MS2 gives the W_Ge defect in GeS₂ (germanium(IV) sulfide) [#122] (sublattice concentration 1/10) a calculated largest E_g near the Fermi energy of 1.577 eV and a calculated occupied-unoccupied gap of 0.699 eV. When undoped GeS2 (amorphous) is measured, the optical gap is 3.07 eV.